Calculated properties

substrate-free ZrO<sub>2</sub> film 6 cation layers thick, cut parallel to the (001) plane of the monoclinic P21/c crystal, 2×1 cell, bare, Al–F codoped (1 Al for Zr, 1 F for O) per 54 Å² cell, dopants in the second cation layer / r²SCAN+rVV10 (remark: not checked against measurements) / shortest distance from Al to F: 1.85 Å / mean change in the bond vectors far from the dopants: 0.01 Å